Simulation summary

r2SCAN meta-GGA gives a (11-22) grain boundary in Ru with C in hole 1 a segregation energy per defect of -1.01 eV, an excess volume of 0.290 Å and a specific resistance of 0.421 fΩ m². HSE06 (our DFT code, on a learned potential's structure, mesh ang: 24) predicts that the O-doped Mo Σ5(310) GB (tight-site substitution) has a segregation energy per defect of -2.53 eV. r2SCAN meta-GGA gives the W Σ3(112) grain boundary with Si substituted at the loose site a segregation energy per defect of -0.47 eV, an excess volume of 1.11 Å and a specific resistance of 1.873 fΩ m². r2SCAN meta-GGA predicts that a Σ17(410) grain boundary in Cu with S in hole 1 and O for its roomy atom has a segregation energy per defect of -0.97 eV, a boundary energy of -0.2 J/m² and an excess volume of 1.42 Å. r2SCAN (our DFT code, on a learned potential's structure, coarse mesh) predicts that the C-doped Cu Σ5(210) grain boundary (interstitial site 3, 2× cell) has a segregation energy per defect of -0.91 eV and a boundary energy of 0.49 J/m². r2SCAN (VASP, on a learned potential's structure, cutoff ev: 450, mesh ang: 32, semicore: True) predicts that a Σ19(331) grain boundary in Rh with S at interstitial site 1 (2× supercell) has a segregation energy per defect of -2.13 eV. r2SCAN (our DFT code, on a learned potential's structure, grain ang: 16, mesh ang: 24, relaxed ang: 11) predicts that a Σ19 grain boundary on the (331) plane of iridium with oxygen in interstitial hole 1 has a segregation energy per defect of -1.81 eV and a boundary energy of -0.26 J/m². r2SCAN meta-GGA predicts that a Σ11(113) grain boundary in Co with O in hole 1 has a segregation energy per defect of -0.57 eV, a boundary energy of -0.34 J/m² and an excess volume of 0.622 Å. HSE06 (our DFT code, on a learned potential's structure, coarse mesh) predicts that the Cl-doped Ir Σ7(123) grain boundary (small-volume substitutional site) has a segregation energy per defect of -2.23 eV and a boundary energy of 0.48 J/m². r2SCAN meta-GGA gives a (10-11) grain boundary in Ru with O in hole 1, in a 2-fold cell a segregation energy per defect of -0.85 eV, a boundary energy of 0.0600 J/m², an excess volume of 0.315 Å and a specific resistance of 0.577 fΩ m². r2SCAN (our DFT code, on a learned potential's structure, mesh ang: 32) predicts that a Σ = 5 (100) twist boundary in tungsten with carbon occupying interstice 2 has a segregation energy per defect of -3.68 eV and a boundary energy of 1.90 J/m². r2SCAN (VASP, on a learned potential's structure, grain ang: 15, mesh ang: 32, relaxed ang: 10) predicts that a Σ3(111) molybdenum grain boundary containing an open-site vacancy has a segregation energy per defect of -3.07 eV.